Simulation summary

r2SCAN predicts that HgZnPdF6 (#163) has an E_above_hull of 38 meV atom⁻¹, a cohesive energy of 3.09 eV atom⁻¹, a density ρ of 6.45 g cm⁻³ and a formation enthalpy with spin-orbit coupling of -1.827 eV atom⁻¹.
r2SCAN gives Zn2Sn (#44) a modulus of rigidity (G) of 28.3 GPa, a Young's modulus of elasticity of 74.3 GPa, a Poisson's ratio σ of 0.31, a density ρ of 7.09 g cm⁻³, an incompressibility K of 64.7 GPa and a universal anisotropic index of 0.13.
r2SCAN predicts that BaLaZnRuO6 (#82) has a valence-band separation Ev1 − Ev2 within the VBM spin channel of 0.01 eV.
r2SCAN+rVV10 gives TlAgIrBr6 (#149) a magnetic moment at the Tl site of 0.05 μ_B, a magnetic moment at the Ag site of 0.13 μ_B, a magnetic moment at the Ir site of 0.21 μ_B and a magnetic moment at the Br site of 0.06 μ_B.
r2SCAN+rVV10 gives YSb3 (Pmm2) a ⟨q_Bader⟩(Y) of 1.75 e and a ⟨q_Bader⟩(Sb) of -0.58 e.
r2SCAN gives La6Zn5Ge (Cmmm) a modulus of rigidity (G) of 25.4 GPa, a Young's modulus of elasticity of 65.4 GPa, a Poisson's ratio σ of 0.29, a density ρ of 6.44 g cm⁻³, an incompressibility K of 51.5 GPa and a universal anisotropic index of 0.46.
r2SCAN predicts that Au8In2Al3 (#65) has an ε2^inter(0.5 eV) of 124, an ε2^inter(0.75 eV) of 89, an ε2^inter(1 eV) of 50, an ε2^inter(1.25 eV) of 34, an ε2^inter(1.5 eV) of 26 and an ε2^inter(2 eV) of 16.
r2SCAN+rVV10 gives La3IrTe2 (#70) an average Bader volume per La atom of 23.5 Å³, an average Bader volume per Ir atom of 35.3 Å³ and an average Bader volume per Te atom of 42.2 Å³.
HSE06 gives KCN4HO5 (#9) a computed smallest direct band-gap energy Eg,dir of 4.54 eV and a computed band gap including spin-orbit coupling of 4.51 eV.
r2SCAN+U predicts that CuMg2IrO6 (#14) has a computed smallest direct band-gap energy Eg,dir of 0.19 eV and a computed band gap including spin-orbit coupling of 0.25 eV.
r2SCAN+rVV10 predicts that Ba2CaPd3Bi4 (#115) has a Ba 5d PDOS at EF (states/eV/Ba atom) of 0.27, a Ca 3d PDOS at EF (states/eV/Ca atom) of 0.33, a Pd 4d PDOS at EF (states/eV/Pd atom) of 0.38, a Bi 6s PDOS at EF (states/eV/Bi atom) of 0.026 and a Bi 6p PDOS at EF (states/eV/Bi atom) of 0.54.
HSE06 gives Li2HfTiRh2Ge2 (#115) a computed smallest direct band-gap energy Eg,dir of 2.11 eV, a computed band gap including spin-orbit coupling of 1.86 eV and a computed direct band gap with SOC of 2.03 eV.
r2SCAN+rVV10 predicts that KEuBr3 (Cmcm) has an average Bader volume per K atom of 21.9 Å³, an average Bader volume per Eu atom of 21.1 Å³ and an average Bader volume per Br atom of 41.9 Å³.
r2SCAN gives DyMo2SbO9 (C2/c) an energy offset between the first and second valence bands of 0.00 eV.
r2SCAN gives RhPd3In4 (#123) a worst-axis ρ0λ of 12.9 ×10⁻¹⁶ Ω m².
r2SCAN+U+rVV10 gives Cs4MnSb2Br12 (R-3m) a computed energy band gap of 2.22 eV.